DFT results

HF-induced scission of the Si–O linkage of Si(OH)F2-OH in the aqueous phase, 3 additional explicit water molecules, 1 M etchant, associative mechanism by ωB97M-V/SMD//B3LYP-D4 (remark: this method missed its lab check) => thermal enthalpy contribution to ΔG‡ at 25 °C -0.9 kJ/mol